Calculated properties

* TiN(001)/m-HfO2(010)/TiN(001) stack with 7.5 extra O atoms per nm², O on N's site (0.3 Å into the electrode from the electrode's outer plane; nearest its centre are O at 0.0 Å, Ti at 2.0 Å and Ti at 2.0 Å) in a stack: PBEsol on r2SCAN geometries (remark: atoms' shifts narrowly missed their lab check; one small model of the interface) defect-induced Ti 2p XPS binding energy shift in the initial-state approximation for the one atom of the lower-valued of 2 types located 2.0 Å from the center of the defect 0.04 eV, defect-induced initial-state Ti 2p binding-energy shift for one atom 2.0 Å from the defect center (higher-valued of 2 site types at that distance) 0.31 eV, mean initial-state Ti 2p core-electron binding energy shift (ΔCEBE) induced by the defect on 2 atoms lying 2.3 Å from its centre 0.14 eV, mean initial-state O 1s core-electron binding energy shift (ΔCEBE) induced by the defect on 2 atoms lying 2.7 Å from its centre 0.06 eV, mean initial-state N 1s core-electron binding energy shift (ΔCEBE) induced by the defect on 2 atoms lying 2.8 Å from its centre -0.01 eV, defect-induced initial-state N 1s binding-energy shift averaged over 2 atoms 2.9 Å from the defect center (lower-valued of 2 site types at that distance) 0.04 eV